First-principles data

Crystal & Symmetry & System & Functional & Remark & Result \\
\hline
Al$_{2}$AgLiSe$_{4}$ & I$\bar{4}$ & neutral silver on the aluminum site (site 1 of 2), supercell of 32 atoms & r²SCAN & - & mean outward displacement of first-shell atoms from the defect site 0.183 Å; max. displacement of host atoms 0.190 Å \\
Sn$_{4}$Au$_{2}$Pd & C2/m & - & GGA-PBEsol & without LO-TO splitting & maximum zone-center phonon frequency (no LO-TO splitting) 176 cm-1 \\